Simulation summary

| Compound | Symmetry | System | Method | Result |
|---|---|---|---|---|
| SbPS4 | P-1 | - | a fit to the RPA's screening (on r2SCAN's bands) | inverse screening radius 1.20 Å⁻¹ |
| ilmenite CdSnO3 | - | neutral missing oxygen atom | r²SCAN | change in net spin moment caused by a single vacancy 0.00 μ_B |
| (221)-oriented triclinic Pt2Cu13 surface | P-1 | - | r²SCAN | workfunction 4.91 eV |
| Zr4CuSi | P4/mcc | (001) surface | r²SCAN | surface energy γ 1.84 J m⁻² |